Q: What does hybrid DFT (HSE06) give for B2CoMo2 (space group Immm, orthorhombic) (r²SCAN geometry, a < b < c setting)?
A: The mean Fermi velocity is 4.71 ×10⁵ m/s.

Q: What does DFT (r2SCAN) give for Ge3Hf5 (space group P6_3/mcm, hexagonal) (r²SCAN geometry)?
A: The mean Fermi velocity is 4.55 ×10⁵ m/s.

Q: What does DFT-PBEsol give for CaGe (space group Cmcm, orthorhombic) (r2SCAN-relaxed structure, c < a < b)?
A: The mean Fermi velocity is 5.10 ×10⁵ m/s.

Q: What does hybrid DFT (HSE06) give for face-centered cubic Tl (r²SCAN geometry) (remark: the lattice has imaginary phonons at 295 K in one or more functionals)?
A: The mean Fermi velocity is 14.6 ×10⁵ m/s.

Task: estimate the DFT-PBEsol result for LaNiSi2 (space group Cmcm, orthorhombic) (r2SCAN-relaxed structure, c < a < b).
Answer: mean Fermi velocity 5.44 ×10⁵ m/s

Task: estimate the hybrid DFT (HSE06) result for Au3Ga2Rb (space group Pnma, orthorhombic) (structure optimized with r2SCAN, axes chosen so that a > c > b).
Answer: mean Fermi velocity 6.15 ×10⁵ m/s

Task: estimate the r2SCAN + spin-orbit coupling result for Pd2Y3 (space group R-3, rhombohedral) (r²SCAN geometry) (remark: a lower, magnetic state may exist).
Answer: mean Fermi velocity 1.87 ×10⁵ m/s

Q: What does LAK give for rocksalt SbY (space group Fm-3m, cubic) (r²SCAN geometry) (remark: without dispersion, so weakly bound layers or chains may lie too far apart)?
A: The mean Fermi velocity is 7.17 ×10⁵ m/s.